Simulation summary

| crystal | space group | system | theory | result |
|---|---|---|---|---|
| Nb2Ti4Ta3 | P-3m1 | - | vdW-DF-cx | density of states within about 0.2 eV of the Fermi energy 1.806 states/eV per atom |
| Sb3Te4 | R-3m | at 3 GPa | r2SCAN+D3(BJ) | V/N 30 Å³ per atom |